* amorphous InGaZnO4 with a low mass density of 5.53 g cm⁻³, O atom (bonded to 1 In, 1 Ga and 2 Zn at 1.90 to 2.22 Å), defect-free, quenched sample 4: r²SCAN with semicore states (remark: such values missed their lab check; a learned potential made the glass) nuclear quadrupole coupling constant C_Q of ¹⁷O 3.06 MHz
* amorphous In-Ga-O with In:Ga = 3:1, O atom (bonded to 3 In at 2.02 to 2.18 Å), defect-free, quenched sample 1: r2SCAN (remark: such values missed their lab check; a learned potential made the glass) nuclear quadrupole coupling constant C_Q of ¹⁷O 4.58 MHz, ηQ 0.29
* a-In–Ga–Zn–O with cation ratio In:Ga:Zn = 1:1:2, O atom (bonded to 1 In and 3 Zn; to 1 In and 2 Zn without the defect; 2.60 Å from the defect) at interstitial H (charge -1; as H on metal; nearest metals Zn at 1.7 Å, In at 1.9 Å, Zn at 2.3 Å, Zn at 2.9 Å and Ga at 3.1 Å): LAK on r²SCAN geometries (remark: such values missed their lab check; a learned potential made the glass; usually not the lowest form at this charge; includes a lasting rearrangement of the glass) nuclear quadrupole coupling constant C_Q of ¹⁷O 1.50 MHz
* amorphous In-Ga-Zn oxide (In:Ga:Zn = 4:2:3), O atom (bonded to 3 In at 1.97 to 2.16 Å), defect-free, quenched sample 5: r²SCAN with semicore states (remark: such values missed their lab check; a learned potential made the glass) nuclear quadrupole coupling constant C_Q of ¹⁷O -4.05 MHz
* amorphous In-Ga-Zn oxide (In:Ga:Zn = 2:1:2), O atom (bonded to 1 In, 1 Ga and 2 Zn; 3.40 Å from the defect) at an O vacancy (charge 0; the missing O was bonded to 1 In, 1 Ga and 1 Zn; nearest metals Ga at 1.5 Å, Zn at 1.6 Å, In at 2.2 Å, Zn at 3.3 Å and Zn at 3.4 Å): LAK on r²SCAN geometries (remark: such values missed their lab check; a learned potential made the glass) nuclear quadrupole coupling constant C_Q of ¹⁷O 1.61 MHz
* amorphous Ga2O3, O atom (bonded to 3 Ga; 3.22 Å from the defect) at an O vacancy holding one H (charge -1; as H on metal; the missing O was bonded to 3 Ga; nearest metals Ga at 1.6 Å, Ga at 1.9 Å, Ga at 2.4 Å, Ga at 3.2 Å and Ga at 3.5 Å): LAK on r²SCAN geometries (remark: such values missed their lab check; a learned potential made the glass; metals trap two of the electrons, and in HSE06 such forms are almost never as stable as charge +1) nuclear quadrupole coupling constant C_Q of ¹⁷O 2.93 MHz
* amorphous In-Ga-Zn oxide (In:Ga:Zn = 3:2:1), O atom (bonded to 2 In, 1 Ga and 1 Zn; to 1 In, 1 Ga and 1 Zn without the defect; 3.07 Å from the defect) at interstitial H (charge -1; as a hydroxyl; nearest metals Zn at 2.6 Å, Ga at 2.6 Å, In at 2.8 Å, Ga at 2.9 Å and Zn at 3.3 Å): LAK on r²SCAN geometries (remark: such values missed their lab check; a learned potential made the glass; metals trap two of the electrons, and in HSE06 such forms are almost never as stable as charge +1; includes a lasting rearrangement of the glass) nuclear quadrupole coupling constant C_Q of ¹⁷O 3.03 MHz
* a-In–Ga–Zn–O with cation ratio In:Ga:Zn = 2:1:1, O atom (bonded to 1 In and 2 Ga; 3.88 Å from the defect) at interstitial H (charge -1; as H on metal; nearest metals In at 1.8 Å, In at 1.9 Å, Ga at 2.8 Å, In at 3.4 Å and Ga at 3.5 Å): HSE06 on r²SCAN geometries (remark: such values missed their lab check; a learned potential made the glass; usually not the lowest form at this charge) nuclear quadrupole coupling constant C_Q of ¹⁷O 4.59 MHz